Ga3Al in Pm-3m by DFT-LDA -> formation energy per atom 0.05 eV atom⁻¹
Nb4Si3GeS4 in I-42m, on the lattice of Nb4Si3GeSe4 by rVV10 -> density of states within about 0.4 eV of the Fermi energy 0.448 states/eV per atom